| Compound | Symmetry | Functional | Result |
|---|---|---|---|
| Y4CTe2 | C2/m | r2SCAN+rVV10 | electrons per atom (filled shells, Y 4d) 2.1; electrons per atom (filled shells, C 2p) 3.3; band centre from the Fermi level (filled shells, C 2p) -2.14 eV; electrons per atom (filled shells, Te 5s) 1.6; band centre from the Fermi level (filled shells, Te 5s) -12.30 eV; electrons per atom (filled shells, Te 5p) 4.5 |
| Bi3FeCr2O12 | C2/c | r2SCAN+U | electrons per atom (filled shells, Cr 3d) 3.9; band centre from the valence band top (filled shells, Cr 3d) -4.21 eV; electrons per atom (filled shells, O 2p) 4.8; band centre from the valence band top (filled shells, O 2p) -2.65 eV |
| La3CuAg2 | Cmmm | r²SCAN | electrons per atom (filled shells, Ag 4d) 9.7; band centre from the Fermi level (filled shells, Ag 4d) -5.08 eV |
| ordered K0.5Li0.5Se | I-42d | r2SCAN+rVV10 | electrons per atom (filled shells, K 3p) 6.0; band centre from the Fermi level (filled shells, K 3p) -14.22 eV; electrons per atom (filled shells, Se 4p) 4.8; band centre from the Fermi level (filled shells, Se 4p) -2.49 eV |
| ScCu12 | I4/mmm | r²SCAN | electrons per atom (filled shells, Sc 3d) 1.8; band centre from the Fermi level (filled shells, Sc 3d) -2.44 eV; electrons per atom (filled shells, Cu 3d) 9.8; band centre from the Fermi level (filled shells, Cu 3d) -3.11 eV |
| PrCoSb2 | P4/nmm | r²SCAN | electrons per atom (filled shells, Pr 5d) 2.3; band centre from the Fermi level (filled shells, Pr 5d) -2.57 eV; electrons per atom (filled shells, Co 3d) 7.9; band centre from the Fermi level (filled shells, Co 3d) -1.98 eV; electrons per atom (filled shells, Sb 5s) 1.6; band centre from the Fermi level (filled shells, Sb 5s) -9.67 eV |
| Sc2MgHf | R3m | r²SCAN | electrons per atom (filled shells, Sc 3d) 1.9; band centre from the Fermi level (filled shells, Sc 3d) -0.97 eV; electrons per atom (filled shells, Hf 5d) 3.1; band centre from the Fermi level (filled shells, Hf 5d) -1.25 eV |
| Na3CeMn2Se6 | C2/m | r²SCAN | electrons per atom (filled shells, Ce 5d) 2.1; electrons per atom (filled shells, Ce 4f) 1.1; band centre from the Fermi level (filled shells, Ce 4f) -1.13 eV; electrons per atom (filled shells, Mn 3d) 5.3; band centre from the Fermi level (filled shells, Mn 3d) -3.25 eV; electrons per atom (filled shells, Se 4p) 4.9 |
| ordered In0.5Al0.5F2 | C2/m | r2SCAN+rVV10 | electrons per atom (filled shells, F 2p) 5.6; band centre from the valence band top (filled shells, F 2p) -6.38 eV |
| PdTeI2 | P-1 | r2SCAN+rVV10 | electrons per atom (filled shells, Pd 4d) 9.1; band centre from the valence band top (filled shells, Pd 4d) -3.07 eV; electrons per atom (filled shells, Te 5s) 1.9; band centre from the valence band top (filled shells, Te 5s) -11.67 eV; electrons per atom (filled shells, Te 5p) 3.8; band centre from the valence band top (filled shells, Te 5p) -3.81 eV |
| Ca3Pd2Zn9 | Immm | r²SCAN | electrons per atom (filled shells, Pd 4d) 9.6; band centre from the Fermi level (filled shells, Pd 4d) -3.11 eV; electrons per atom (filled shells, Zn 3d) 10; band centre from the Fermi level (filled shells, Zn 3d) -7.46 eV |
| Hf2MoFe5B2 | P4/mbm | r²SCAN | electrons per atom (filled shells, Hf 5d) 3.1; band centre from the Fermi level (filled shells, Hf 5d) -2.76 eV; electrons per atom (filled shells, Mo 4d) 5.2; band centre from the Fermi level (filled shells, Mo 4d) -3.07 eV; electrons per atom (filled shells, Fe 3d) 6.9; band centre from the Fermi level (filled shells, Fe 3d) -1.94 eV |